Formula	System	Theory	Remark	Relative energy with respect to the bulk rutile phase (P42/mnm) [meV per cation]	Bulk transformation energy from rutile (P42/mnm) to the polymorph from which the slab was cut [meV per cation]
free-standing (100)-oriented anatase TiO2 film (I41/amd, 4 cation layers thick)	bare surfaces	PBEsol on r²SCAN+rVV10 geometries	not checked against measurements; these methods wrongly put other TiO2 phases below rutile	291.1	-63.4